Simulation summary

amorphous InGaZnO4 of low density (5.53 g/cm³), O atom (bonded to 1 Ga and 2 Zn; 2.69 Å from the defect) at interstitial H (charge -1; as H on metal; nearest metals Zn at 1.6 Å, Zn at 1.7 Å, Zn at 2.5 Å, Zn at 2.9 Å and Zn at 3.1 Å) by LAK on r²SCAN geometries (remark: such values missed their lab check; a learned potential made the glass; usually not the lowest form at this charge; includes a lasting rearrangement of the glass; the sign means little, as η is near 1) → ¹⁷O C_Q -4.29 MHz
a-InZnO (In:Zn = 1:5), O atom (bonded to 2 In and 2 Zn at 2.02 to 2.26 Å), no defects, quench #2 by HSE06 on r²SCAN geometries (remark: such values missed their lab check; a learned potential made the glass) → ¹⁷O C_Q 3.35 MHz
amorphous In-Ga-Zn-O (In:Ga:Zn = 2:1:1), O atom (bonded to 2 In and 1 Ga; 2.68 Å from the defect) at interstitial H (charge -1; as a hydroxyl; nearest metals Ga at 2.5 Å, Ga at 2.6 Å, In at 2.8 Å, Ga at 3.1 Å and Ga at 3.1 Å) by HSE06 on r²SCAN geometries (remark: such values missed their lab check; a learned potential made the glass; it may ionize in a larger cell; metals trap two of the electrons, and in HSE06 such forms are almost never as stable as charge +1; includes a lasting rearrangement of the glass) → ¹⁷O C_Q 5.34 MHz
amorphous In-Ga-Zn-O (In:Ga:Zn = 10:1:1), O atom (neighbours In at 2.16 Å (which has 6 O), In at 2.19 Å (5 O), In at 2.21 Å (5 O), In at 2.41 Å (6 O); 1.77 Å from the defect) at an O vacancy (charge +2; the missing O was bonded to 3 In; nearest metals In at 1.7 Å, In at 2.3 Å, In at 2.4 Å, In at 3.1 Å and In at 3.3 Å) by LAK on r²SCAN geometries (remark: such values missed their lab check; a learned potential made the glass; includes a lasting rearrangement of the glass) → ¹⁷O C_Q 2.51 MHz, asymmetry ηQ of the quadrupole coupling tensor 0.78